Calculated properties

compound, case, theory, remark, common logarithm of the rate coefficient in s⁻¹ for reaction from the adsorbed state at T = 100 °C, common logarithm of the rate coefficient in s⁻¹ for reaction from the adsorbed state at T = 200 °C, common logarithm of the rate coefficient in s⁻¹ for reaction from the adsorbed state at T = 300 °C, common logarithm of the rate coefficient in s⁻¹ for reaction from the adsorbed state at T = 400 °C
α-cristobalite SiO2(101) surface with 4.9 single silanol groups/nm², "reaction In-O-H* + Zr(NMe2)4 → In-O-Zr(NMe2)3* + HNMe2 (next cycle's ligand exchange; following O-H* + InMe3 → O-InMe2* + CH4 and then O-InMe2* + H2O → O-InMe(OH)* + CH4 and then O-InMe(OH)* + H2O → O-In(OH)2* + CH4; the grafted In is bonded to one O and one OH of the surface), 1.63 nm² surface cell", transition-state theory on r2SCAN+rVV10, this method missed its lab check on barriers; a barrierless path may exist; a lower path may exist; the products lie above the transition state; the starting surface has a lower form, 6.3, 7.4, 8.1, 8.6